2×1-reconstructed clean Si(001) surface at +3.0% biaxial in-plane strain, neutral N atom on Si's site, 2.51 nm² cell
functional: RPBE//r²SCAN+rVV10
remark: r2SCAN+rVV10 missed its lab check; a bare dimer is flat rather than buckled in some state; includes a rearrangement of the surface; its electronic state is in doubt; on this stretched face a flat dimer may be lower
segregation energy from the ninth atomic layer to the third atomic layer (between the dimer rows) (negative if favourable): -0.10 eV